Computed values

Formula & Symmetry & Case & Method & Remark & Isotropic ⁴⁷Ti hyperfine coupling a [MHz] & Axial ⁴⁷Ti hyperfine coupling b (A∥ = a + 2b) [MHz] & Quadrupole coupling eQVzz/h of ⁴⁷Ti [MHz] & Net spin on the atom (in its Voronoi cell) [electrons] \\
\hline
anatase TiO2 & I41/amd & N on O's site, charge 0, spin 1/2, about C2v symmetry, nucleus: Ti with 5 O at 1.92 to 2.00 Å and 1 N at 1.98 Å, 1.98 Å from the atom with the most spin, mean of 2 alike & DD-PBE0 on HSE06 geometries & this charge is never the stable one & 3.74 & 0.20 & 14.5 & -0.018 \\